{"formula": "dicalcium nitride hydride", "sg": "No. 164", "xc": "GW (G0W0@PBEsol)", "calculated direct band gap [eV]": 2.635}